First-principles data

[EAM (force field)] Ta3Au [P4/mmm], (110) surface, 7.1 Å film: specific surface energy = 1.6 J/m²
[AM05] Au4BaAs2 [C2/m], (100) face, 12.0 Å thick film (remark: doubtful: it includes the strain energy of another functional's geometry): specific surface energy = 0.7 J/m²
[r2SCAN+rVV10] GaCuZr [F-43m], (110) face, 8.4 Å thick film: specific surface energy = 2.3 J/m²
[rev-vdW-DF2] In3GaAl2N6 [C2], (100) surface, 14.9 Å film (remark: doubtful: it includes the strain energy of another functional's geometry): specific surface energy = 1.9 J/m²
[PBEsol+SOC] NdRbS2 [R-3m], (11-20) face, 4.1 Å thick film: specific surface energy = 0.5 J/m²
[r2SCAN meta-GGA] Pb2CGe [R3m], (11-20) face, 4.0 Å thick film: specific surface energy = 0.5 J/m²
[r2SCAN meta-GGA] HgFr2F2Cl2 [I4/mmm], (001) face, 8.0 Å thick film: specific surface energy = 0.1 J/m²
[PET-MAD-S 1.6 (machine-learned potential)] ScPt2Zn2Ga2 [R-3m], (0001) surface, 13.8 Å film: specific surface energy = 1.2 J/m²
[DFT (PBEsol)] Mo4Cr [I4/m], (110) surface, 4.9 Å film: specific surface energy = 3.4 J/m²
[DFT (PBEsol)] GaBNP [P3m1], (11-20) face, 7.9 Å thick film: specific surface energy = 1.1 J/m²
[r2SCAN+rVV10] PtSnO4 [I41md], (110) face, 6.9 Å thick film: specific surface energy = 2.0 J/m²
[r2SCAN+SOC] In4ZnPd [P4/mmm], (101) face, 14.8 Å thick film (remark: doubtful: it includes the strain energy of another functional's geometry): specific surface energy = 0.7 J/m²
[r2SCAN meta-GGA] InRh5Sc4 [P4/mmm], (110) face, 4.5 Å thick film: specific surface energy = 1.6 J/m²
[vdW-DF-cx] Zn3Ni2IrLa3 [P-62m], (10-10) face, 12.3 Å thick film (remark: doubtful: it includes the strain energy of another functional's geometry): specific surface energy = 1.6 J/m²
[EAM (force field)] AlCu5Pt6 [Cmmm], (010) face, 5.9 Å thick film: specific surface energy = 2.5 J/m²
[HSE03] SnCu5 [Cmmm], (100) face, 5.7 Å thick film (remark: doubtful: it includes the strain energy of another functional's geometry): specific surface energy = 1.2 J/m²
[N12] Hg3BeS4 [I-42m], (100) face, 14.0 Å thick film (remark: doubtful: it includes the strain energy of another functional's geometry): specific surface energy = 0.4 J/m²
[DFT (PBEsol)] Ga3Co4Hf2 [C2/m], (010) face, 8.6 Å thick film: specific surface energy = 1.7 J/m²
[AM05] Ru3Sr2O8 [C2/m], (110) face, 5.4 Å thick film (remark: doubtful: it includes the strain energy of another functional's geometry): specific surface energy = 0.8 J/m²
[HSE06 hybrid DFT] Ba4SiCl4 [C2/m], (110) surface, 13.2 Å film: specific surface energy = 0.4 J/m²
[TM] FrNbF6 [R-3], (11-20) surface, 12.2 Å film (remark: doubtful: it includes the strain energy of another functional's geometry): specific surface energy = 0.1 J/m²
[DFT (PBEsol)] PtAu3In2 [C2/m], (100) surface, 12.7 Å film: specific surface energy = 1.0 J/m²
[r2SCAN meta-GGA] Ga4PdPtSc2 [Amm2], (010) face, 6.3 Å thick film: specific surface energy = 1.6 J/m²
[r2SCAN meta-GGA] CuSnBiTe3 [P21/m], (110) surface, 7.7 Å film (remark: doubtful: it includes the strain energy of another functional's geometry): specific surface energy = 0.2 J/m²
[r2SCAN+SOC] ordered Ti2Ge0.5Si0.5 [P4/mcc], (101) face, 3.9 Å thick film (remark: doubtful: it includes the strain energy of another functional's geometry): specific surface energy = 2.1 J/m²
[PET-OMAD-S (machine-learned potential)] V2MoPd [P4/mmm], (110) surface, 6.5 Å film: specific surface energy = 2.3 J/m²
[r2SCAN meta-GGA] LaMg4Ba3 [P4/mmm], (110) face, 5.9 Å thick film: specific surface energy = 0.5 J/m²
[DFT (PBEsol)] SnBa3Cl2 [Immm], (001) face, 13.7 Å thick film: specific surface energy = 0.2 J/m²
[DFT (PBEsol)] V2NiS4 [C2/m], (001) face, 10.4 Å thick film: specific surface energy = 1.8 J/m²
[BEEF-vdW] NiZr2AsP [P63/mmc], (11-20) face, 3.8 Å thick film (remark: doubtful: it includes the strain energy of another functional's geometry): specific surface energy = 1.6 J/m²
[HSEsol] Al3V5 [I-4m2], (100) face, 9.2 Å thick film (remark: doubtful: it includes the strain energy of another functional's geometry): specific surface energy = 2.7 J/m²
[PET-OMAD-S (machine-learned potential)] CuSc2Mg2 [I4/mmm], (110) face, 6.9 Å thick film: specific surface energy = 1.1 J/m²